Simulation summary

* monolayer GeS in the SnS structure, at -2% strain along the armchair axis with the other axis held, uniform polarization reversal at fixed lattice, at the transition state: r²SCAN+rVV10 (remark: not checked against measurements) minimum bond length d(Ge–S) for Ge in 5-fold coordination 2.33 Å, maximum Ge–S bond length for Ge with coordination number 5 3.31 Å